Compound; Case; Method; Remark; Mean length of the stretching bonds [Å]
otherwise H-saturated Si(110) surface; "band of the symmetric Si-Cl stretch of Cl bonded to Si (mixed with the Si-Si stretch of Si bonded to three Cl and Si; one mode per cell) at the reacting site after the step SiHCl3(g) → SiCl3* + H* (at two bonded surface atoms (bare Si and bare Si)), simulation cell of 1.3 nm²"; DFT (PBEsol); the product may have lower forms; 2.058